Computed values

ZrNb2 in P63/mmc, #194; r2SCAN; interband ε_2 at 3 eV: 19; interband ε_2 at 5 eV: 12
SrPtCuSb2 in P4/nmm, #129; r2SCAN; interband ε_2 at 0.5 eV: 56; interband ε_2 at 0.75 eV: 36; interband ε_2 at 1 eV: 21; interband ε_2 at 1.25 eV: 16; interband ε_2 at 1.5 eV: 14; interband ε_2 at 2 eV: 7.1